Calculated properties

| Compound | Space group | Functional | Remark | Result |
|---|---|---|---|---|
| monoclinic LiSr2LaSe4 | P2/m | HSE | - | transverse speed of sound in a polycrystal 2.378 km/s; elastic Debye temperature 256.9 K |
| tetragonal Mg2PtPd | P4/mmm | MACE-MPA-0 (machine-learned potential) | doubtful: it relaxed to a cell whose proportions differ from the given one's by over 8% | volume 15.9 Å³ per atom |